Calculated properties

The etch step (*AsH)(*F)GaF2 → the surface without it + GaF3(g) (GaF3 leaving; once the site has reacted with 3 HF) on bare GaAs(110) (1.35 nm² cell) was studied in HSE06-D3(BJ)//r²SCAN+rVV10 (remark: it's only for a move to another site; its k-points omit Γ, so the gap may be too wide; the saddle may be that of another motion), where its calculated band gap of the thin slab at the transition state, including surface states equals 2.10 eV.